Computed values

r2SCAN with spin-orbit coupling predicts that CuIn3P2Te2 (space group P-4m2) has a Rashba-like share of the spin pattern at the bottom of the conduction band (r2SCAN meta-GGA) of 0.00 % and a r2SCAN VBM valley splitting of 0.000 meV. r2SCAN with spin-orbit coupling predicts that ordered ZnTe0.25Se0.75 (space group R3m) has a Rashba-like share of the spin pattern at the bottom of the conduction band (r2SCAN meta-GGA) of 100 %, a proportion of conduction band edge spin polarization along one axis, r2SCAN meta-GGA of 50 %, an overall single-axis fraction of the CBM spin texture (r2SCAN) of 50 % and a r2SCAN VBM valley splitting of 0.000 meV.